Calculated properties

alpha-Al2O3, defect pair of a carbon atom occupying an oxygen lattice site and a hafnium atom occupying an aluminum lattice site (C_O–Hf_Al), charge state 0, C1 symmetry / r2SCAN / mean distance from C to 2 Al neighbours (for the defect's C): 1.917 Å / net spin moment: 1 μB